1. Mo1 Se8 Ti1 W2 in Pmm2: PBE+rVV10L (remark: doubtful: it includes the strain energy of another functional's geometry) ΔE_mix vs. Pmma WMoSe4 and Pmma WTiSe4 2.255 meV atom⁻¹